{"compound": "GeBi2Te4 on PtS2", "method": "HSE06 with a spin-orbit shift", "theoretical band gap of PtS2 [eV]": 2.621, "theoretical band gap of GeBi2Te4 [eV]": 0.532}